SiHOC(CH₃)(CHC(CH₃)(O)) on the (101̄1) surface of ruthenium
functional: rev-vdW-DF2
remark: some starts fell apart, so it may be short-lived
net Bader charge on the adsorbate: -0.31 e

reaction Ti(N(CH3)2)3(Cp)* → Ti(CH3NCH2)(N(CH3)2)2(Cp)* + H* on Si-terminated C54-TiSi2(111) precovered with 8.8 Cl per nm², 1.82 nm² cell
functional: optB88-vdW//rev-vdW-DF2
remark: the same calculation in rev-vdW-DF2 missed its lab check on clean surfaces' barriers; the surface itself rearranges; counts from the reactant's rearranged layer; may include a further rebuilding of the surface; only an estimate, as no saddle converged; it binds differently on the clean surface
energy of the transition state less that on the clean surface, both relative to the gas: -0.42 eV

ordered Hf₀.₅Zr₀.₅O₂ (Pc, #7), Fe substitutional on Hf, net spin 5 μB at charge -1 and 4 μB at charge -2
functional: HSE
remark: the host also self-traps holes; such values missed their lab check
emission width at 0 K (hole capture at charge -2): 0.55 eV

wurtzite gallium nitride (P6₃mc, #186), As substitutional on N neighboring F in an interstitial position, charge 0, spin 1/2, about Cs symmetry, nucleus: Ga with 4 N at 1.93 to 1.95 Å, 4.5 Å from the atom with the most spin, mean of 2 alike
functional: PBEsol on HSE06 geometries
remark: this charge is never the stable one
quadrupole coupling eQVzz/h of ⁶⁹Ga: 6.30 MHz
net spin on the atom (in its Voronoi cell): 0.004 electrons